U3O8 in P-62m
functional: MACE-MPA-0 (machine-learned potential)
energy difference ΔE with respect to the Cmmm phase: -0.47 meV/atom

Pt5Cu in Amm2
functional: HSE06
remark: doubtful: it includes the strain energy of another functional's geometry
energy difference ΔE with respect to the Cmmm phase: 94.87 meV/atom

Ta2O5 in I4/mmm
functional: TPSS
energy difference ΔE with respect to the Cmmm phase: 130.2 meV/atom

La4PTe3 in R-3m
functional: HSE12s
remark: doubtful: it includes the strain energy of another functional's geometry
energy difference ΔE with respect to the Cmmm phase: 8.98 meV/atom

TiIr2 in Pnma
functional: LDA
remark: doubtful: it includes the strain energy of another functional's geometry
energy difference ΔE with respect to the Cmmm phase: 46.76 meV/atom

UGa in P-6m2
functional: LDA (VWN)
remark: doubtful: it includes the strain energy of another functional's geometry
energy difference ΔE with respect to the Cmmm phase: -205.6 meV/atom